Formula  Symmetry  System  Theory  Result
AgInTeSe  Cc  P1 chemical order, 67% hetero-pairs  HSE06  density 5.730 g cm⁻³; avg. NN distance rNN 2.677 angstrom
Zr5Mo2  I4/mmm  -  r²SCAN  density 7.370 g cm⁻³; avg. NN distance rNN 2.971 angstrom; unit-cell edge length a 3.221 angstrom; unit-cell parameter c 28.15 angstrom; mean first-shell distance ⟨R⟩ for the Zr site 3.210 angstrom
Cs2SnF2I4  I4/mmm  -  r²SCAN  density 4.146 g cm⁻³; avg. NN distance rNN 2.823 angstrom; unit-cell edge length a 8.292 angstrom; unit-cell parameter c 10.84 angstrom; mean distance between the tin site and the 2 closest atoms 1.989 angstrom
FrKCuAuTe2  P3m1  -  r²SCAN  density 6.428 g cm⁻³; avg. NN distance rNN 3.048 angstrom; unit-cell edge length a 4.631 angstrom; unit-cell parameter c 10.82 angstrom; mean distance between the copper site and the 3 closest atoms 2.673 angstrom